First-principles data

Crystal & Case & Functional & Remark & Thermochemical onset at 0 K [eV] \\
\hline
the gas-phase dissociative ionization e⁻ + La(NEtMe)2(OH) → La(NEtMe)2 + OH⁺ + 2 e⁻ & - & ωB97M-V//ωB97X-D3(BJ) & not checked against measurements & 18.32 \\
gas-phase dissociative electron attachment e⁻ + AsMe2(tBu) → AsMe2⁻ + tBu & - & B2GP-PLYP-D3(BJ)//ωB97X-D3(BJ) & not checked against measurements & 1.83 \\
gas-phase dissociative electron attachment e⁻ + MnCp(CO)(SMe2) → MnCp(CO)⁻ + Me2S & - & ωB97M-V//ωB97X-D3(BJ) & not checked against measurements; spin-contaminated & 0.16 \\
gas-phase ion-pair formation e⁻ + SiCl3(hfac) → SiCl3⁺ + hfac⁻ + e⁻ & hfac: hexafluoroacetylacetonato & PBE0-D3(BJ)//ωB97X-D3(BJ) & not checked against measurements & 7.95 \\